Computed values

## amorphous SiO₂ with 4.1 OH/nm², reaction O-H* + CoCp2 → O-Co(C5H5)* + CpH (CoCp2 = bis(cyclopentadienyl)cobalt) at a full inhibitor layer of bis(dimethylamino)dimethylsilane (bound by SiMe2(NMe2)2 + H* → SiC4H12N* + C2H7N; 2.1 per nm²), less one molecule per cell,, 1.45 nm² supercell, gas pressure 10 Pa
transition-state theory on optB88-vdW//r2SCAN+rVV10 results
remark: not checked against measurements; one patch of a glass that a learned potential made; the reference layer relaxed to a lower form; the slab has a lower form; with estimated vibrations
kB T² d ln k_des/dT for the gaseous product at 250 °C: 1.00 eV
common logarithm of k_des in s⁻¹ for the volatile product at 250 °C: 9.0